a zinc blende GaBi(1 1 0) slab (slab thickness = 11.2 Å) was studied in r2SCAN+rVV10, where its ionization potential (IP) equals 4.15 eV. Within PBE+D3, an AlN(1 1 0) slab [#216] (slab thickness = 9.3 Å) is found to have a surface energy σ of 2.76 J m-2. Within PET-MAD-S 1.6 (machine-learned potential), ordered AlP0.6Sb0.4 [#8] is found to have a polycrystalline shear modulus in the Voigt-Reuss-Hill approximation of 37.84 GPa, a Hill-averaged Young's modulus of 95.26 GPa, a highest Γ-point phonon frequency of the simulation cell of 414.8 cm^-1, an isotropic Poisson ratio (VRH) of 0.259, a theoretical Vickers hardness (H_v, empirical model) of 5.714 GPa and a longitudinal wave velocity of the polycrystalline aggregate of 5.940 km/s. Cu-site Cd (site 2 of 2) in Cu3TeS3Cl [#8] (doped with 8.33% cadmium and biaxially strained by -1.6% in the (10-10) plane) was studied in DFT (PBE), where its unit-cell parameter a equals 7.947 angstrom, its lattice constant b equals 7.319 angstrom, its lattice parameter c equals 5.752 angstrom, its average of the 4 shortest interatomic distances from the doping site equals 2.564 angstrom and its volumetric strain based on volume per atom equals 2.910 %. A neutral Al-on-In antisite (7-fold site) in ordered InGa0.5Al0.5O3 [#8] (30-site supercell, all Δμ = 0 relative to the elemental phases) was studied in DFT (PBEsol), where its E_f equals -3.27 eV. Within PET-OMat-S (machine-learned potential), the (11-20) surface of Al2AsSb [P3m1] (8.4 Å film) is found to have a surface energy σ of 0.48 J m-2. The (110) surface of Ti2PdZn [P4/mmm] (9.0 Å film) was studied in rev-vdW-DF2, where its calculated band gap equals 0.00 eV. Within RPBE, a neutral In-on-Al antisite (site 2 of 3) in ordered In0.5Al1.5O3 [#146] (calculated in a cell of 40 atoms) is found to have a calculated width of the largest electronic gap close to E_F of 3.774 eV and a calculated occupied-unoccupied gap of 3.774 eV. Within PET-MAD-S 1.6 (machine-learned potential), a neutral Ge vacancy in a sheet of GeSSe (48-atom cell, from the pure elements) is found to have an E_f of 2.39 eV. A sheet of WMoSTe3 [C2/m] (2 layers) was studied in DFT-LDA, where its conduction band minimum below the vacuum level equals 4.33 eV. GaAl2N3 [#8] was studied in DFT (PBEsol), where its average distance between Ga and its 4 nearest neighbours equals 1.946 angstrom. Within DFT (r2SCAN), a half-Heusler YNiBi(1 1 0) slab (slab thickness = 13.5 Å) (remark: doubtful: the gap is so narrow that the bands may be crossed or inverted) is found to have a calculated E_g^dir of 0.074 eV. Within DFT (PBE), a neutral native In interstitial in ordered InP0.6As0.2Sb0.2 [#8] (30-site supercell, all Δμ = 0 relative to the elemental phases) is found to have an E_f of 2.03 eV. a B3N2P(11-20) slab [#156] (slab thickness = 5.5 Å) was studied in DFT (PBE), where its conduction band minimum below the vacuum level equals 3.96 eV. Within PET-MAD-S 1.6 (machine-learned potential), Al-site Zn in CuAlGe2P4 [#82] (1 in every 4 substituted) is found to have a substitutional energy of 0.65 eV. Within SevenNet-l3i5 (machine-learned potential), TiTaGe2Si2 [#22] (remark: without LO-TO splitting) is found to have a maximum zone-center phonon frequency (no LO-TO splitting) of 390 cm^-1. Within DFT (PBEsol), Ni-site Ir in CoNiSi4 [#166] (1 in every 4 substituted) is found to have a unit-cell parameter a of 3.799 angstrom, a lattice parameter c of 18.66 angstrom, an average of the 8 shortest interatomic distances from the doping site of 2.416 angstrom and a volumetric strain based on volume per atom of 2.427 %. Se-site Bi (next to 3 Ta) in TaWSe2Te2 [#156] (biaxial ε_∥ = +2% on (0001), doping level 1/8) was studied in MACE-MPA-0 (machine-learned potential) (remark: doubtful: it includes the strain energy of another functional's geometry), where its substitutional energy equals 2.07 eV. Within HSE03, a sheet of W3MoS6Se2 [Cm] (1 layer) is found to have a calculated E_g^dir of 2.136 eV. The (1 0 0) face of low cristobalite (SiO2) (slab thickness = 10.1 Å) was studied in DFT (r2SCAN), where its conduction band minimum below the vacuum level equals 4.99 eV. As measured, SiO2 (phase not stated) has an electron affinity of 0.9 eV. TiNbB2 [Amm2] was studied in DFT-LDA, where its N(E) within ~0.2 eV of E_F equals 0.412 states/eV per atom and its mean Fermi velocity ⟨v_F⟩ equals 4.290 10⁵ m/s. Within DFT (PBEsol), the (11-20) surface of hexagonal Ag2O [P-3m1] (7.7 Å film) is found to have a vacuum work function of 5.17 eV. Within MACE-MPA-0 (machine-learned potential), Zn-site Cu (site 2 of 3) in ordered Cd0.25Zn0.75O [#156] (1 in every 12 substituted) is found to have a substitutional energy of 2.24 eV. Within rVV10, a two-dimensional crystal of GeBi2Te4 [#160] (1 ML) is found to have a formation energy from the elements of -0.11 eV per atom.